First-principles data

| Crystal | Symmetry | Case | Method | Remark | Result |
|---|---|---|---|---|---|
| Sr2AgGa | Amm2 | (0 1 0) surface plane, 4.5 Å film | HISS | doubtful | D(E) averaged from about 0.2 eV below to about 0.2 eV above E_F 0.491 states/eV per atom |
| HfNH | F-43m | (110) surface, 5.2 Å film | sX-LDA | - | calculated energy band gap 1.73 eV |
| Mo2Ni | I4/mcm | (101) surface, 7.4 Å film | DFT (r2SCAN) | - | calculated energy band gap 0.00 eV |
| Nb2W2O11 | R-3m | free-standing 2D crystal, 1 layer | r2SCAN+rVV10 | - | formation energy per atom -2.47 eV per atom |